First-principles data

- Na₂Te(111) grown on NiTiO₃(0001): r2SCAN+rVV10 ideal work of separation (W_sep) 1.31 J m-2, minimum distance across the interface d_min 2.39 Å, interfacial dipole -1.36 eV
- Ba₃V₂O₈(011̄2) grown on orthorhombic SrZrO₃(001): r2SCAN+rVV10 ideal work of separation (W_sep) 1.38 J m-2, minimum distance across the interface d_min 1.76 Å, interfacial dipole -0.87 eV
- Sn(100) on top of Ta-terminated TaN(0001) (ε-TaN structure): r2SCAN+rVV10 separation work 3.67 J m-2, effective work of adhesion min(W_sep, 2γ_metal) 1.19 J m-2, Young contact angle θ_Y 0 deg, film–substrate separation 2.15 Å
- SrCaSi(001) grown on Sr₃V₂O₈(0001): r2SCAN+rVV10 ideal work of separation (W_sep) 0.91 J m-2, minimum distance across the interface d_min 2.23 Å, interfacial dipole 2.08 eV
- W(110) on Ni2Si(100) (Co2Si structure): r2SCAN+rVV10 separation work 4.54 J m-2, effective work of adhesion min(W_sep, 2γ_metal) 4.54 J m-2, Young contact angle θ_Y 81 deg, film–substrate separation 1.80 Å
- TaSb₂(101̄) grown on RuAs₂(010): r2SCAN+rVV10 (remark: this method failed a lab check: work of separation) ideal work of separation (W_sep) 0.96 J m-2
- Fd-3m MgAl2O4(110) on P42/mnm MnF2(100): r2SCAN+rVV10 ideal work of separation (W_sep) 1.33 J m-2, minimum distance across the interface d_min 1.91 Å, interfacial dipole -0.24 eV
- Cu(111) on top of B-terminated TiB₂(0001) (aluminium diboride type): r2SCAN+rVV10 separation work 4.04 J m-2, effective work of adhesion min(W_sep, 2γ_metal) 3.71 J m-2, Young contact angle θ_Y 0 deg, film–substrate separation 1.82 Å